Task: estimate the HSE result for rutile SnO2 (P42/mnm) (+0.75% shear strain between [110] and [001]).
Answer: E_strain 0.210 meV per atom and shearing stress (τ) 0.755 GPa

Task: estimate the r2SCAN+rVV10 result for In2Pb3S3Te3 (R3m).
Answer: near-Fermi-level density of states (DOS, window half-width ≈ 0.4 eV) 0.257 states/eV per atom

Task: estimate the PET-OMAD-S+D3(BJ) (machine-learned potential) result for TeBr3 (Cm).
Answer: E_f -0.6 eV/atom

Task: estimate the PBEsol+D3(BJ) result for C6HBr2N3O6 (C2) (at p = 1.5 GPa) (remark: doubtful).
Answer: conduction-band effective mass 3.79 m₀